BaCaGa2Bi2 (P2/m), -1.2% uniaxial strain along [100] / DFT-PBEsol / a-axis length: 4.490 angstrom / lattice constant b: 4.460 angstrom / cell parameter along the c axis: 9.025 angstrom / density: 6.756 g/cm3 / nearest-neighbor distance averaged over all atoms: 2.880 angstrom / shortest Ba–neighbor distance in the first coordination shell: 3.648 angstrom
Pt3NiGe2Si2 (Pm, no. 6) / DFT-PBE / a-axis length: 5.642 angstrom / lattice constant b: 3.609 angstrom / cell parameter along the c axis: 6.038 angstrom / density: 11.42 g/cm3 / nearest-neighbor distance averaged over all atoms: 2.425 angstrom / interaxial angle β in the conventional cell: 90.14 deg
ZrSnO4 (P-3m1, no. 164), -1.5% (0001) biaxial strain / PBE+D3(BJ) / a-axis length: 3.198 angstrom / cell parameter along the c axis: 9.227 angstrom / density: 5.567 g/cm3 / nearest-neighbor distance averaged over all atoms: 2.104 angstrom / shortest Sn–neighbor distance in the first coordination shell: 2.111 angstrom / longest Sn–X distance (X = first-shell neighbor): 2.111 angstrom
Y2In2AlN5 (R-3m, no. 166), +3% (0001) biaxial strain / DFT-PBEsol / a-axis length: 3.401 angstrom / cell parameter along the c axis: 38.73 angstrom / density: 6.477 g/cm3 / nearest-neighbor distance averaged over all atoms: 2.334 angstrom / shortest N–neighbor distance in the first coordination shell: 2.251 angstrom / longest N–X distance (X = first-shell neighbor): 2.395 angstrom
Ta2W2Se7Te (P1), +0.8% uniaxial strain along [001] / r2SCAN+D3(BJ) (remark: doubtful: the cells may differ in a second way, such as a distortion that only some of them made, so their differences needn't come from the stated change) / a-axis length: 3.397 angstrom / lattice constant b: 5.927 angstrom / cell parameter along the c axis: 13.56 angstrom / nearest-neighbor distance averaged over all atoms: 2.565 angstrom / shortest Se–neighbor distance in the first coordination shell: 2.536 angstrom / longest Se–X distance (X = first-shell neighbor): 2.603 angstrom
cubic BaF2 (Fm-3m) / DFT-PBE (remark: doubtful) / a-axis length: 6.239 angstrom / nearest-neighbor distance averaged over all atoms: 2.701 angstrom / shortest Ba–neighbor distance in the first coordination shell: 2.701 angstrom / longest Ba–X distance (X = first-shell neighbor): 2.701 angstrom; vs measured: a = 6.19 Å
HfV2MoN4 (P2/m, no. 10), -1.6% (001) biaxial strain / DFT-PBE / a-axis length: 4.883 angstrom / lattice constant b: 2.840 angstrom / cell parameter along the c axis: 5.600 angstrom / density: 9.244 g/cm3 / nearest-neighbor distance averaged over all atoms: 2.126 angstrom / shortest V–neighbor distance in the first coordination shell: 2.119 angstrom
Ta3NbCN3 (Cm, no. 8), at p = 3 GPa / DFT (r2SCAN) / a-axis length: 13.16 angstrom / lattice constant b: 3.183 angstrom / cell parameter along the c axis: 5.496 angstrom / density: 10.94 g/cm3 / nearest-neighbor distance averaged over all atoms: 2.003 angstrom / shortest N–neighbor distance in the first coordination shell: 1.984 angstrom
aktashite (Cu6Hg3As4S12), +3% [0001] uniaxial strain / DFT-PBEsol / a-axis length: 13.52 angstrom / cell parameter along the c axis: 9.526 angstrom / density: 5.507 g/cm3 / nearest-neighbor distance averaged over all atoms: 2.308 angstrom / shortest Hg–neighbor distance in the first coordination shell: 2.535 angstrom / longest Hg–X distance (X = first-shell neighbor): 2.568 angstrom; vs measured: unstrained Cu6Hg3As4S12 (aktashite, R3): a = 13.73, c = 9.329 Å, density = 5.5 g/cm³
Cd4Ca4As3PCl4 (P-6m2, no. 187), -0.5% (0001) biaxial strain / DFT-PBE / a-axis length: 9.332 angstrom / cell parameter along the c axis: 6.068 angstrom / density: 3.656 g/cm3 / nearest-neighbor distance averaged over all atoms: 2.677 angstrom / shortest P–neighbor distance in the first coordination shell: 2.626 angstrom / longest P–X distance (X = first-shell neighbor): 2.626 angstrom
TiMoGeSi3 (C2, no. 5), -2.25% (001) biaxial strain / DFT-PBEsol / a-axis length: 4.603 angstrom / lattice constant b: 8.103 angstrom / cell parameter along the c axis: 4.907 angstrom / density: 6.170 g/cm3 / nearest-neighbor distance averaged over all atoms: 2.532 angstrom / shortest Ge–neighbor distance in the first coordination shell: 2.525 angstrom
Hf2ZrSe6, 2D form / DFT-PBEsol / a-axis length: 6.440 angstrom / nearest-neighbor distance averaged over all atoms: 2.657 angstrom / z_max − z_min of the atomic positions: 3.147 angstrom / shortest Se–neighbor distance in the first coordination shell: 2.654 angstrom / longest Se–X distance (X = first-shell neighbor): 2.676 angstrom
Fe4CdB4Pb (Cmmm, no. 65) / DFT-PBE / a-axis length: 2.961 angstrom / lattice constant b: 13.12 angstrom / cell parameter along the c axis: 5.758 angstrom / density: 8.702 g/cm3 / nearest-neighbor distance averaged over all atoms: 2.108 angstrom
ordered Sn0.5Ge0.5 (P3m1, no. 156), +1.2% (0001) biaxial strain / DFT-PBEsol / a-axis length: 4.360 angstrom / cell parameter along the c axis: 14.13 angstrom / density: 5.463 g/cm3 / nearest-neighbor distance averaged over all atoms: 2.621 angstrom / shortest Sn–neighbor distance in the first coordination shell: 2.645 angstrom / longest Sn–X distance (X = first-shell neighbor): 2.807 angstrom
RbKRe4As4 (C2/m, no. 12), +0.5% (010) biaxial strain / DFT (LDA) / a-axis length: 15.17 angstrom / lattice constant b: 3.940 angstrom / cell parameter along the c axis: 7.325 angstrom / density: 9.069 g/cm3 / nearest-neighbor distance averaged over all atoms: 2.658 angstrom / shortest Re–neighbor distance in the first coordination shell: 2.473 angstrom
TaW3S7Se (P3m1, no. 156) / PBE+D3(BJ) / a-axis length: 3.206 angstrom / cell parameter along the c axis: 24.31 angstrom / density: 7.950 g/cm3 / nearest-neighbor distance averaged over all atoms: 2.433 angstrom / shortest W–neighbor distance in the first coordination shell: 2.409 angstrom / longest W–X distance (X = first-shell neighbor): 2.530 angstrom